With hybrid DFT (HSE06), we obtain for a thin film exposing the (10-10) face of MoVC2 (approximately 10 Å thick, with Ge on the outermost C sites) a D(E) averaged from about 0.2 eV below to about 0.2 eV above E_F of 0.524 states/eV per atom.

With r2SCAN+SOC, we obtain for the (11-20) LaAlSi2 surface (P-3m1) (8.3 Å thick film) a D(E) averaged from about 0.2 eV below to about 0.2 eV above E_F of 0.369 states/eV per atom.

Calculations on TiIr2 (Cmmm) with hybrid DFT (HSE06) yield a D(E) averaged from about 0.2 eV below to about 0.2 eV above E_F of 0.416 states/eV per atom.

Calculations on LaCuAuGe2 (I-4m2) with TM yield a D(E) averaged from about 0.2 eV below to about 0.2 eV above E_F of 0.269 states/eV per atom.

Calculations on the (100) Cd2SSe surface (Pmmn) (5.8 Å thick film) with r2SCAN+D3(BJ)-ATM yield a D(E) averaged from about 0.2 eV below to about 0.2 eV above E_F of 0.217 states/eV per atom.

With hybrid DFT (HSE06), we obtain for the (10-10) Ca6PdBi2 surface (P-62m) (21.7 Å thick film) a D(E) averaged from about 0.2 eV below to about 0.2 eV above E_F of 0.454 states/eV per atom.

Calculations on the (010) Ag2Nb3Se6Te surface (Amm2) (5.1 Å thick film) with DFT (r2SCAN) yield a D(E) averaged from about 0.2 eV below to about 0.2 eV above E_F of 0.432 states/eV per atom.

With hybrid DFT (HSE06), we obtain for the (110) surface of CeO (Fm-3m) (12.2 Å film) a D(E) averaged from about 0.2 eV below to about 0.2 eV above E_F of 0.595 states/eV per atom.